Compound & Case & Method & Remark & C_Q(¹⁷O) [MHz] & Quadrupole asymmetry parameter η \\
\hline
a-InGaZnO$_{4}$ obtained at a quenching rate of 270 K ps⁻¹ & O atom (bonded to 2 Ga and 1 Zn; 2.93 Å from the defect) at interstitial H (charge +1; as a hydroxyl; nearest metals Ga at 2.5 Å, Zn at 2.5 Å, Ga at 2.7 Å, Ga at 3.4 Å and In at 3.4 Å) & r2SCAN meta-GGA & such values missed their lab check; a learned potential made the glass; the sign means little, as η is near 1 & 3.92 & 0.90 \\